Simulation summary

H₃PO₄-aided aqueous reaction of water with the SiO₂ model cluster SiF₃-OSi(OH)F₂ that breaks the Si–O bond, 3 additional explicit water molecules, 1 M etchant, associative pathway, not the lowest path found by ωB97M-V/SMD//B3LYP-D4 (remark: this method missed its lab check; rough, as a constrained structure stands in for a saddle) → overall free-energy barrier ΔG‡ (25 °C, largest climb from the reactants or any earlier minimum) 51.1 kJ/mol
wet-chemical scission of the hafnium silicate model compound SiF₃–OHf(OH)₃ at its Si–O linkage by F⁻ in aqueous medium, associative attack at 1 molar etchant, with 3 more water molecules included explicitly by ωB97M-V/SMD//B3LYP-D4 (remark: this method missed its lab check; the metal has fewer neighbors than in many solids, so may react far more easily than its film; the metal may hold too few waters; forms with a further bridge, which can be much lower, were left out) → overall free-energy barrier ΔG‡ (25 °C, largest climb from the reactants or any earlier minimum) 42.7 kJ/mol, log10 of the per-bond transition state theory rate in s⁻¹ at 25 °C in 1 M etchant 5.3